Calculated properties

## reaction Ru(cod)(CO)* → Ru(CO)* + cod* on Ru(0001), cod: 1,5-cyclooctadiene
harmonic transition-state theory on rev-vdW-DF2 results
remark: this method missed its lab check on barriers; the barrier may be too low, as DFT didn't follow the whole path; DFT didn't follow the whole path
log10 k_f(200 °C) in s⁻¹: 1.2
log10 k_f(300 °C) in s⁻¹: 3.3
log10 k_f(400 °C) in s⁻¹: 4.7
base-10 logarithm of the per-site reverse rate constant in s⁻¹ at 300 °C and unit coverages: 4.3